Calculated properties

compound; symmetry; case; theory; remark; result; experiment
Sb4TeSe3I4; P3m1; -; HSE06+D3; -; atomic volume 34 Å³ per atom; -
Ga2Mg5Bi; I4/mmm; -; WC; -; density of states within about 0.2 eV of the Fermi energy 0.411 states/eV per atom; -
Zr3PtS6Se2; R-3m; -; DFT (PBEsol); without LO-TO splitting; top zone-centre optical mode 311 1/cm; -
Mo3Si4C7; R3m; at 10 GPa; SevenNet-l3i5 (machine-learned potential); -; atomic volume 11 Å³ per atom; -
ordered BaIn2.5Al1.5; P-4m2; under 0.5 GPa pressure; DFT (PBEsol); doubtful; density of states within about 0.2 eV of the Fermi energy 0.274 states/eV per atom; -
Ba2ScBiPb2O9; Cmmm; -; DFT (r2SCAN); -; theoretical band gap 1.2 eV; -
Zr4MoGa3; I4/mcm; at 16 GPa; PET-OMat-S (machine-learned potential); -; atomic volume 17 Å³ per atom; -
Pt3NiSi8; Pm-3m; +2.4% biaxial strain parallel to (110); hybrid DFT (HSE06); -; density of states within about 0.4 eV of the Fermi energy 0.236 states/eV per atom; -
RuCoSi; P4/nmm; +1.5% biaxial strain in the (001) plane; DFT (r2SCAN); -; "density of states within about 0.2 eV of the Fermi energy 0.751 states/eV per atom; near-EF spin polarization 7.59 %; largest single-site spin moment (m_max) 0.928 Bohr magnetons"; -
C11b AlCr2; -; -; hybrid DFT (HSE06); -; theoretical band gap 0.0 eV; -
ThSF2; Pmmn; -; SevenNet-l3i5 (machine-learned potential); -; heat of formation -3.3 eV atom⁻¹; -
PbS; Cmcm; at 4 GPa; rev-vdW-DF2; -; "lowest photon energy hν with α ≥ 10 μm⁻¹ 1.599 eV; reflectivity at 589 nm 49.04 %; n at 589 nm 5.218; n at 193 nm 1.004; Im(ñ) at 193 nm 2.075"; PbS (rock salt, Fm-3m) at ambient pressure: refractive index 4.1 (300 K)
Al2Ga2S5Se; C2; -; PET-OMat-S+D3(BJ) (machine-learned potential); -; heat of formation -0.8 eV atom⁻¹; -
BeO; P42/mnm; +1% biaxial strain in the (001) plane; DFT (PBEsol); -; "min. optical phonon freq. at Γ (imag. as negative) 186.1 1/cm; average electronic part of the relative permittivity 3.046; zero-frequency electronic refractive index (directional average) 1.745; double refraction (ne − no) -0.020"; "unstrained BeO (bromellite, P63mc): size of the birefringence 0.015 (at 589 nm); unstrained BeO (hexagonal, P63mc): refractive index 1.719 (293 K); unstrained BeO (wurtzite, P63mc): electronic permittivity 2.95"
RuIrO4; Pmn21; -; DFT (r2SCAN); -; "lattice constant a 3.147 angstrom; cell parameter along the b axis 8.994 angstrom; length of lattice vector c 4.493 angstrom; density ρ 9.330 g cm⁻³; average nearest-neighbour interatomic distance 1.947 angstrom; shortest O–neighbor distance in the first coordination shell 1.924 angstrom"; -
Zn7S2Te5; R3m; -; hybrid DFT (HSE06); doubtful: it includes the strain energy of another functional's geometry; heat of formation -0.6 eV atom⁻¹; -